Simulation summary

splitting of surface-bound Ta(NH)Br into surface-bound TaBr and NH on the nitrogen-terminated (10$\bar{1}$1) face of the epsilon phase of TaN by RPBE//rev-vdW-DF2 (remark: this method puts whole depositions too far uphill) -> reaction energy (each species adsorbed separately) 0.37 eV
borophosphosilicate glass with three B and two P to 14 Si (modelled as Si28B6P4O75), reaction P-O + HF → P-F + H-O of one molecule with one P-O bond, at one 1.57 Å bond picked for a low transition state and for a low product, with the attacked P bonded to 4 O, and the leaving O to 1 P and 1 Si at an angle of 151° to the bond by rev-vdW-DF2 on r2SCAN+rVV10 geometries (remark: the same calculation in r2SCAN+rVV10 missed its lab check on reaction energies; the glass is a bond-switching model) -> reaction energy (from the free gas and the empty glass, negative if favourable) -0.57 eV
clean tungsten (110) surface, reaction [C5H14NSi]* + HfCl4 → Cl* + [C5H14NSi]HfCl3* at a full inhibitor layer of (dimethylamino)trimethylsilane (bound by SiMe3(NMe2) → SiC5H14N* + ½ H2; 2.0 per nm²), slab cell with a surface area of 1.48 nm² by optB88-vdW//r2SCAN+rVV10 (remark: not checked against measurements) -> reaction energy (from the separated reactants to the adsorbed products) -1.39 eV
*AlF$_3$ → *AlF$_2$ + *F on the Al/Ir-terminated IrAl(110) facet by rev-vdW-DF2 (remark: this method puts whole depositions too far uphill) -> reaction energy (each species adsorbed separately) 0.69 eV
amorphous HfO2 with 6.7 OH per nm², reaction O-H* + HfCp2Me2 → O-Hf(C5H5)Me2* + CpH (HfCp2Me2 = bis(cyclopentadienyl)dimethylhafnium) at a full inhibitor layer of (dimethylamino)trimethylsilane (bound by SiMe3(NMe2) + H* → SiC3H9* + C2H7N; 2.5 per nm²), 1.19 nm² cell by optB88-vdW//r2SCAN+rVV10 (remark: not checked against measurements; one patch of a glass that a learned potential made) -> reaction energy (from the separated reactants to the adsorbed products) 0.36 eV, reaction energy (from the separated reactants to the separated products) 0.76 eV
elementary step SiCl$_2$OH* → SiClOH* + Cl* on the Ru/Si-terminated (110) surface of RuSi in the CsCl structure type by optB88-vdW//rev-vdW-DF2 (remark: not checked against measurements) -> reaction energy (each species adsorbed separately) 0.48 eV
a-Al$_2$O$_3$ slab with 7.2 surface OH per nm², reaction [C6H6N]* + MoOCl4 → Cl* + [C6H6N]MoOCl3 at a full inhibitor layer of aniline (bound by aniline + OH* → C6H6N* + H2O; 4.5 per nm²), slab cell with a surface area of 1.11 nm² by rev-vdW-DF2//r2SCAN+rVV10 (remark: not checked against measurements; one patch of a glass that a learned potential made; the slab has a lower form) -> reaction energy (from the separated reactants to the separated products) -0.51 eV
the reaction Ti(CH3CH(CH2)CH3)(N(CH3)2)2Cl* → Ti(CH3C(CH2)CH3)(N(CH3)2)2Cl* + H* on Al-terminated Al3Ti(110) by RPBE//rev-vdW-DF2 (remark: this method puts whole depositions too far uphill) -> reaction energy (each species adsorbed separately) 0.62 eV
clean molybdenum (110) surface, reaction [O]* + Mo(CO)6 → [O]Mo(CO)5* + CO at a full inhibitor layer of butanoic acid (bound by nPrCOOH → C4H7O* + O* + ½ H2; 3.9 per nm²), slab cell with a surface area of 1.54 nm² by optB88-vdW//r2SCAN+rVV10 (remark: not checked against measurements) -> reaction energy (from the separated reactants to the adsorbed products) 0.70 eV
bare Pt(111), reaction Ru(PhEt)(Et-chd) → Ru(Et-chd)* + PhEt* (Ru(PhEt)(Et-chd) = (1-ethyl-1,4-cyclohexadiene)(ethylbenzene)ruthenium), 1.07 nm² cell by r2SCAN+rVV10 (remark: not checked against measurements; its electronic state is in doubt) -> reaction energy (from the separated reactants to the adsorbed products, with the surface annealed) -3.89 eV
a-TiO$_2$ slab with 4.1 surface OH per nm², reaction O-H* + TiCl4 → O-TiCl3* + HCl at a full inhibitor layer of butanethiol (bound by BuSH + OH* → C4H9S* + H2O; 2.7 per nm²), slab cell with a surface area of 1.46 nm² by rev-vdW-DF2//r2SCAN+rVV10 (remark: not checked against measurements; one patch of a glass that a learned potential made; the separated products may be too high) -> reaction energy (from the separated reactants to the separated products) -0.34 eV
phosphosilicate glass with one P to eight Si (modelled as Si32P4O74), reaction P-O + H2 → P-H + H-O of one molecule with one P-O bond, at one 1.58 Å bond picked for a low transition state, with the attacked P bonded to 4 O, and the leaving O to 1 P and 1 Si at an angle of 143° to the bond by r2SCAN on r2SCAN+rVV10 geometries (remark: the same calculation in r2SCAN+rVV10 missed its lab check on reaction energies; the glass is a bond-switching model) -> reaction energy (from the free gas and the empty glass, negative if favourable) 0.08 eV
the reaction RuCl(CO)3* + AlH3Cl* → RuHCl(CO)3* + AlH2Cl* on Al-terminated RuAl(100) by rev-vdW-DF2 (remark: this method puts whole depositions too far uphill) -> reaction energy (each species adsorbed separately) 0.64 eV
OH(a) → H(a) + O(a) on the (111) face of rhodium precovered with oxygen at 9.9 atoms/nm², lateral cell area: 1.01 nm² by optB88-vdW//rev-vdW-DF2 (remark: not checked against measurements; the layer rearranges into a higher form than its reference, and a lower one may exist; the search may have missed a lower arrangement of the layer; the products may have a lower form, or attract) -> reaction energy (each species adsorbed separately) 0.80 eV
clean ruthenium (0001) surface, reaction HfI4 → HfI3* + I* at a full inhibitor layer of acetylacetone (enol) (bound by Hacac → C5H7O2* + ½ H2; 2.5 per nm²), less one molecule per cell,, slab cell with a surface area of 1.57 nm² by r2SCAN+rVV10 (remark: not checked against measurements; the inhibitors move aside, over an unknown barrier) -> reaction energy (from the separated reactants to the adsorbed products) -3.96 eV
amorphous Ta2O5 with 4.7 OH per nm², reaction O-H* + MoO2Cl2 → O-MoO2Cl* + HCl at a full inhibitor layer of acetic acid (bound by AcOH + OH* → C2H3O2* + H2O; 3.9 per nm²), less one molecule per cell,, 1.27 nm² cell by rev-vdW-DF2//r2SCAN+rVV10 (remark: not checked against measurements; one patch of a glass that a learned potential made; other bonds change too; the slab has a lower form) -> reaction energy (from the separated reactants to the adsorbed products) -0.71 eV, reaction energy (from the separated reactants to the separated products) -0.44 eV